{"compound": "ordered Zr0.5Ti0.5O2", "space_group": "P2/c, monoclinic", "method": "r2SCAN", "electron polaron mass [m_e]": 6.7, "hole polaron mass [m_e]": 4.8}
{"compound": "V-Co-Pt compound V2CoPt2", "space_group": "C2/m, monoclinic", "method": "r2SCAN", "field gradient Vzz (Pt) [×10²¹ V/m²]": -3.81, "field gradient's asymmetry (Pt)": 0.40}